DFT results

Within LDA (VWN), TlSe (thallium monoselenide) (space group F-43m, no. 216) is found to have a D(E) averaged from about 0.2 eV below to about 0.2 eV above EF of 0.681 states/eV per atom and an average band velocity magnitude at EF of 4.235 10⁵ m/s.
Ni3Te2 (space group P21/m, no. 11) (biaxial ε∥ = +1%, (001) plane) was studied in rSCAN, where its D(E) averaged from about 0.2 eV below to about 0.2 eV above EF equals 0.772 states/eV per atom.
Within DFT-LDA, NbWS2Se2 (space group P3m1, no. 156) is found to have a D(E) averaged from about 0.2 eV below to about 0.2 eV above EF of 0.468 states/eV per atom.
Within LAK, TiNbCSi (space group R3m, no. 160) is found to have a D(E) averaged from about 0.2 eV below to about 0.2 eV above EF of 0.526 states/eV per atom and an average band velocity magnitude at EF of 4.742 10⁵ m/s.
Within vdW-DF-C09, Si4GeSn3 (space group Cmm2, no. 35) (biaxial ε∥ = -0.8%, (001) plane) is found to have a D(E) averaged from about 0.2 eV below to about 0.2 eV above EF of 0.040 states/eV per atom.
Within r2SCAN meta-GGA, HfCoNiSi2 (space group I-4m2, no. 119) (biaxial ε∥ = -0.8%, (001) plane) is found to have a D(E) averaged from about 0.2 eV below to about 0.2 eV above EF of 0.689 states/eV per atom, an energy relative to the unstrained structure of 1.458 meV/atom and an average in-plane stress (tensile positive) of -2.352 GPa.
Within WC, CsCl-type lithium auride is found to have a D(E) averaged from about 0.2 eV below to about 0.2 eV above EF of 0.237 states/eV per atom.
Within DFT-LDA, CoAl7 (space group Pmmm, no. 47) is found to have a D(E) averaged from about 0.2 eV below to about 0.2 eV above EF of 0.340 states/eV per atom.
Li3Ag (space group Fm-3m, no. 225) was studied in DFT (PBEsol), where its D(E) averaged from about 0.2 eV below to about 0.2 eV above EF equals 0.374 states/eV per atom, its average band velocity magnitude at EF equals 7.470 10⁵ m/s, its Voigt–Reuss–Hill shear modulus equals 8.28 GPa, its Hill Young's modulus EH equals 22.62 GPa, its c11 equals 30.07 GPa and its c12 equals 27.44 GPa.
Si4C3Ge (space group P3m1, no. 156) was studied in rSCAN, where its D(E) averaged from about 0.2 eV below to about 0.2 eV above EF equals 0.190 states/eV per atom.
Ga3RuC4 (space group Immm, no. 71) was studied in r2SCAN meta-GGA, where its D(E) averaged from about 0.2 eV below to about 0.2 eV above EF equals 0.167 states/eV per atom.
Within r2SCAN meta-GGA, AlB2-type zirconium diboride (space group P6/mmm, no. 191) (+3.6% [11-20] uniaxial strain, lateral dimensions fixed) is found to have a D(E) averaged from about 0.2 eV below to about 0.2 eV above EF of 0.104 states/eV per atom, an energy relative to the unstrained structure of 22.13 meV/atom and a uniaxial stress (tension positive) of 18.53 GPa.
MoReS2Se2 (space group P-6m2, no. 187) (biaxially strained by +1% in the (0001) plane, cell otherwise fixed) was studied in r²SCAN+D3(BJ), where its D(E) averaged from about 0.2 eV below to about 0.2 eV above EF equals 0.556 states/eV per atom, its energy relative to the unstrained structure equals 1.996 meV/atom and its average in-plane stress (tensile positive) equals 1.649 GPa.
Within r²SCAN+rVV10, TaWSSe3 (space group P3m1, no. 156) (biaxial ε∥ = -1.2%, (11-20) plane) is found to have a D(E) averaged from about 0.2 eV below to about 0.2 eV above EF of 0.406 states/eV per atom.
W2O5 (ditungsten pentoxide) (space group Cmmm, no. 65) (biaxial ε∥ = +1%, (001) plane) was studied in r2SCAN meta-GGA, where its D(E) averaged from about 0.2 eV below to about 0.2 eV above EF equals 0.274 states/eV per atom.
Within vdW-DF-C09, calcite-type VBO3 (space group R-3c) (spins ferromagnetic) is found to have a D(E) averaged from about 0.2 eV below to about 0.2 eV above EF of 0.403 states/eV per atom, a spin polarisation near the Fermi level of 100 % and a largest single-site spin moment (m_max) of 1.893 Bohr magnetons.
Within DFT (PBEsol), BiFeS3 (space group R3m, no. 160) (at a pressure of 4 GPa) is found to have a D(E) averaged from about 0.2 eV below to about 0.2 eV above EF of 0.638 states/eV per atom, a spin polarisation near the Fermi level of -33.46 % and a largest single-site spin moment (m_max) of 1.416 Bohr magnetons.
GeSi4C4Sn (space group R3m) (+1.6% biaxial strain in the (0001) plane) was studied in DFT (PBE), where its D(E) averaged from about 0.2 eV below to about 0.2 eV above EF equals 0.115 states/eV per atom and its average in-plane stress (tensile positive) equals 4.405 GPa.
Ag2I3 (space group R-3c, no. 167) (lattice parameters set to Ag2Br3 values) was studied in r2SCAN meta-GGA, where its D(E) averaged from about 0.2 eV below to about 0.2 eV above EF equals 0.792 states/eV per atom.
CaCuP (space group P63/mmc, no. 194) (+3% [0001] uniaxial strain, lateral dimensions fixed) was studied in revTPSS, where its D(E) averaged from about 0.2 eV below to about 0.2 eV above EF equals 0.187 states/eV per atom.
Within r²SCAN+rVV10, Ge3C (space group P3m1, no. 156) (lattice parameters set to Si3C values) is found to have a D(E) averaged from about 0.2 eV below to about 0.2 eV above EF of 0.196 states/eV per atom and an average band velocity magnitude at EF of 5.538 10⁵ m/s.
Within SCAN, SnSiGe2 (space group R3m, no. 160) (biaxial ε∥ = +3%, (0001) plane) is found to have a D(E) averaged from about 0.2 eV below to about 0.2 eV above EF of 0.043 states/eV per atom, an energy relative to the unstrained structure of 19.85 meV/atom and an average in-plane stress (tensile positive) of 4.060 GPa.
Within rSCAN, TaNb3N4 (space group P-6m2, no. 187) (biaxial ε∥ = +1.5%, (10-10) plane) is found to have a D(E) averaged from about 0.2 eV below to about 0.2 eV above EF of 0.172 states/eV per atom.
TiIrGe2 (space group Pmn21, no. 31) (lattice parameters set to TiNiGe2 values) was studied in AM05, where its D(E) averaged from about 0.2 eV below to about 0.2 eV above EF equals 0.512 states/eV per atom.
Within DFT (PBEsol), MoAs (space group P63/mmc) (on the lattice of CrAs) is found to have a D(E) averaged from about 0.2 eV below to about 0.2 eV above EF of 1.142 states/eV per atom and an average band velocity magnitude at EF of 3.212 10⁵ m/s.
MnMoPAs (space group P3m1) was studied in DFT (PBEsol) (remark: not the ground state), where its D(E) averaged from about 0.2 eV below to about 0.2 eV above EF equals 0.594 states/eV per atom, its average band velocity magnitude at EF equals 3.265 10⁵ m/s, its spin polarisation near the Fermi level equals 3.10 % and its largest single-site spin moment (m_max) equals 1.850 Bohr magnetons.
HgGaSe2Br (space group P2/m, no. 10) (lattice parameters set to CdGaSe2Br values) was studied in DFT-LDA (remark: doubtful), where its D(E) averaged from about 0.2 eV below to about 0.2 eV above EF equals 0.044 states/eV per atom.
Within rev-vdW-DF2, CuCoPtNi (space group Pmmm, no. 47) is found to have a D(E) averaged from about 0.2 eV below to about 0.2 eV above EF of 1.385 states/eV per atom, a spin polarisation near the Fermi level of -64.24 % and a largest single-site spin moment (m_max) of 1.735 Bohr magnetons.
Cu2AuBi (space group F-43m, no. 216) was studied in DFT (PBE), where its D(E) averaged from about 0.2 eV below to about 0.2 eV above EF equals 0.471 states/eV per atom and its average band velocity magnitude at EF equals 7.466 10⁵ m/s.
Within DFT-LDA, β-NbRu is found to have a D(E) averaged from about 0.2 eV below to about 0.2 eV above EF of 1.488 states/eV per atom and an average band velocity magnitude at EF of 3.398 10⁵ m/s.
Within r2SCAN meta-GGA, Ag2CuAl2 (space group Immm, no. 71) (biaxial ε∥ = -0.5%, (001) plane) is found to have a D(E) averaged from about 0.2 eV below to about 0.2 eV above EF of 0.284 states/eV per atom.
Within DFT-LDA, BaCu3O4 (space group Cmmm, no. 65) (biaxially strained by +3% in the (001) plane, cell otherwise fixed) is found to have a D(E) averaged from about 0.2 eV below to about 0.2 eV above EF of 0.394 states/eV per atom and an average in-plane stress (tensile positive) of 11.10 GPa.